Compound  Symmetry  Functional  Result
TiWTc  Cmcm  r²SCAN  unscreened plasma frequency 5.60 eV; square root of the mean-square Fermi velocity 6.59 ×10⁵ m/s; bulk resistivity × electron mean free path 10.9 ×10⁻¹⁶ Ω m²; smallest principal plasma frequency 4.12 eV; largest principal plasma frequency 6.51 eV; ρ × λ (best axis) 8.06 ×10⁻¹⁶ Ω m²
BaIr4As12  Im-3  r²SCAN  unscreened plasma frequency 2.29 eV; square root of the mean-square Fermi velocity 2.74 ×10⁵ m/s; bulk resistivity × electron mean free path 28.2 ×10⁻¹⁶ Ω m²
Pd5CuP  P4/mmm  r²SCAN  unscreened plasma frequency 5.12 eV; square root of the mean-square Fermi velocity 5.90 ×10⁵ m/s; bulk resistivity × electron mean free path 11.7 ×10⁻¹⁶ Ω m²; smallest principal plasma frequency 5.11 eV; largest principal plasma frequency 5.13 eV; ρ × λ (best axis) 10.9 ×10⁻¹⁶ Ω m²
ScTiFeCo  F-43m  r²SCAN  unscreened plasma frequency 3.79 eV; square root of the mean-square Fermi velocity 5.36 ×10⁵ m/s; bulk resistivity × electron mean free path 18.5 ×10⁻¹⁶ Ω m²
Pt3Ga4  C2/m  r²SCAN  unscreened plasma frequency 4.90 eV; square root of the mean-square Fermi velocity 6.81 ×10⁵ m/s; bulk resistivity × electron mean free path 15.6 ×10⁻¹⁶ Ω m²; smallest principal plasma frequency 3.77 eV; largest principal plasma frequency 5.93 eV; ρ × λ (best axis) 11.2 ×10⁻¹⁶ Ω m²
Sr2Rh12P7  P-3  r²SCAN  unscreened plasma frequency 2.11 eV; square root of the mean-square Fermi velocity 1.99 ×10⁵ m/s; bulk resistivity × electron mean free path 25.0 ×10⁻¹⁶ Ω m²; smallest principal plasma frequency 1.93 eV; largest principal plasma frequency 2.41 eV; ρ × λ (best axis) 20.4 ×10⁻¹⁶ Ω m²
ZnMnTiS4  Imma  r²SCAN  unscreened plasma frequency 1.72 eV; square root of the mean-square Fermi velocity 2.77 ×10⁵ m/s; bulk resistivity × electron mean free path 47.0 ×10⁻¹⁶ Ω m²; smallest principal plasma frequency 1.59 eV; largest principal plasma frequency 1.83 eV; ρ × λ (best axis) 41.5 ×10⁻¹⁶ Ω m²
CaPt3P  P4/nmm  r²SCAN  unscreened plasma frequency 3.66 eV; square root of the mean-square Fermi velocity 4.51 ×10⁵ m/s; bulk resistivity × electron mean free path 17.8 ×10⁻¹⁶ Ω m²; smallest principal plasma frequency 3.37 eV; largest principal plasma frequency 4.18 eV; ρ × λ (best axis) 13.0 ×10⁻¹⁶ Ω m²